| compound | symmetry | method | result |
|---|---|---|---|
| tetragonal SnMnAg2S4 | I-42m, No. 121 | r²SCAN | volume 23.6 Å³/atom |
| NbRuIrPt | Pmmm | r²SCAN | elastic constant (C44) 221 GPa; elastic constant (C55) 231 GPa; elastic constant (C66) 241 GPa |